Calculations on a Zn atom (bonded to 5 O; 2.96 Å from the defect) at interstitial H (charge +1; as a hydroxyl; nearest metals Zn at 2.3 Å, In at 2.5 Å, In at 2.6 Å, Ga at 2.8 Å and Zn at 3.0 Å) in glassy InGaZnO₄ with DFT (r2SCAN) (remark: not checked against measurements; a learned potential made the glass; without the cell's charged background, about 0.2 eV higher per unit of positive charge; with the core hole its sign may differ) yield a Zn 1s binding energy shift in the initial-state approximation, relative to the Zn mean in the pristine film of 0.06 eV and a defect-induced initial-state shift in the Zn 1s binding energy of the same atom of 0.12 eV.